Computed values

rhombohedral AuCaBa<sub>2</sub> in R3m, no. 160 | PET-MAD-S 1.6 (machine-learned potential) | ΔE<sub>f</sub> -0.37 eV/atom
chalcopyrite SnMgAs<sub>2</sub> in I-42d, no. 122 | r²SCAN | ΔE<sub>f</sub> -0.42 eV/atom
orthorhombic NiMoB<sub>2</sub> in Pnma, no. 62 | r²SCAN | ΔE<sub>f</sub> -0.39 eV/atom
monoclinic V<sub>4</sub>HgZn<sub>3</sub>O<sub>14</sub> in C2, no. 5 | GGA-PBEsol | ΔE<sub>f</sub> -1.96 eV/atom
MgSiO3 in Cm | r²SCAN | ΔE<sub>f</sub> -2.75 eV/atom; vs experiment: MgSiO3 (enstatite, Pbca): formation enthalpy = -1550 kJ/mol (298 K)
HfRhAs in P-62m | PET-MAD-S 1.6 (machine-learned potential) | ΔE<sub>f</sub> -0.98 eV/atom
rhombohedral AlCoTi<sub>2</sub> in R3m, no. 160 | LDA (remark: doubtful: it includes the strain energy of another functional's geometry) | ΔE<sub>f</sub> -0.14 eV/atom
RbK2Cs3S6 in #44 | PBEsol+D3(BJ) | ΔE<sub>f</sub> -1.24 eV/atom
tetragonal AgLiCs<sub>2</sub>Cl<sub>4</sub> in P4mm, no. 99 | HSE | ΔE<sub>f</sub> -1.68 eV/atom
trigonal Ta<sub>4</sub>Ba<sub>5</sub>O<sub>15</sub> in P-3m1, no. 164 | r²SCAN+rVV10 (remark: doubtful: it includes the strain energy of another functional's geometry) | ΔE<sub>f</sub> -3.41 eV/atom
YScMn2CSi2 in Cm | r²SCAN+rVV10 | ΔE<sub>f</sub> -0.66 eV/atom
orthorhombic Ga<sub>6</sub>Pd<sub>2</sub>Ni<sub>2</sub>Ca in Amm2, no. 38 | r²SCAN | ΔE<sub>f</sub> -0.51 eV/atom
orthorhombic Ni<sub>5</sub>Fe<sub>3</sub> in Cmmm, no. 65 | optB88-vdW (remark: doubtful: it includes the strain energy of another functional's geometry) | ΔE<sub>f</sub> -0.05 eV/atom
tetragonal CuMoTi<sub>6</sub> in I4/mmm, no. 139 | MACE-MPA-0 (machine-learned potential) | ΔE<sub>f</sub> -0.06 eV/atom
Ag4Zn2Ga5 in C2/m | GGA-PBEsol | ΔE<sub>f</sub> -0.02 eV/atom
rhombohedral Co<sub>3</sub>MoGe<sub>4</sub> in R3, no. 146 | r²SCAN | ΔE<sub>f</sub> -0.01 eV/atom
tetragonal AlNiPt<sub>2</sub>Co<sub>2</sub> in P4mm, no. 99 | r²SCAN | ΔE<sub>f</sub> -0.25 eV/atom
Mn4Co8Sn3Pb in Pm-3m | GGA-PBEsol | ΔE<sub>f</sub> -0.03 eV/atom
CaZn2GaAl in Imm2 | HSE (remark: doubtful: it includes the strain energy of another functional's geometry) | ΔE<sub>f</sub> -0.32 eV/atom
CsK3V4N8 in P-4m2 | MACE-MPA-0 (machine-learned potential) | ΔE<sub>f</sub> -0.77 eV/atom
monoclinic WTaS<sub>2</sub>Se<sub>2</sub> in Cm, no. 8 | PET-MAD-S 1.6 (machine-learned potential) (remark: doubtful: it includes the strain energy of another functional's geometry) | ΔE<sub>f</sub> -0.93 eV/atom
Sc3CoCu2 in P4/mmm | LDA (remark: doubtful: it includes the strain energy of another functional's geometry) | ΔE<sub>f</sub> -0.30 eV/atom
monoclinic Mg<sub>5</sub>SrO<sub>6</sub> in C2/m, no. 12 | GGA-PBEsol | ΔE<sub>f</sub> -2.68 eV/atom
monoclinic Cd<sub>3</sub>PbSe<sub>3</sub>S in Cm, no. 8 | PET-MAD-S 1.6 (machine-learned potential) | ΔE<sub>f</sub> -0.69 eV/atom
WSi2 in Cmcm | PET-OMAD-S (machine-learned potential) | ΔE<sub>f</sub> -0.22 eV/atom; vs experiment: WSi2 (I4/mmm): formation enthalpy = -91.8 kJ/mol, or -0.317 eV/atom
monoclinic BiCuBaTe<sub>3</sub> in P2<sub>1</sub>/m, no. 11 | r²SCAN | ΔE<sub>f</sub> -0.81 eV/atom
rhombohedral Ga<sub>2</sub>CaB<sub>2</sub>O<sub>7</sub> in R-3c, no. 167 | MACE-MPA-0 (machine-learned potential) | ΔE<sub>f</sub> -2.53 eV/atom
monoclinic Cd<sub>2</sub>Si<sub>2</sub>Sb<sub>3</sub>As in C2, no. 5 | r²SCAN | ΔE<sub>f</sub> -0.03 eV/atom
trigonal PdPt<sub>2</sub>Sr<sub>6</sub> in P-31m, no. 162 | HSE (remark: doubtful: it includes the strain energy of another functional's geometry) | ΔE<sub>f</sub> -0.61 eV/atom
monoclinic Hg<sub>8</sub>Cd<sub>2</sub>Se<sub>3</sub>S<sub>5</sub>Te<sub>2</sub> in C2, no. 5 | r²SCAN | ΔE<sub>f</sub> -0.32 eV/atom
Ca3La4 in I4/mmm | BLYP | ΔE<sub>f</sub> 0.00 eV/atom
monoclinic MnMg<sub>5</sub>S<sub>6</sub> in C2/m, no. 12 | MS2 (remark: doubtful: it includes the strain energy of another functional's geometry) | ΔE<sub>f</sub> -1.44 eV/atom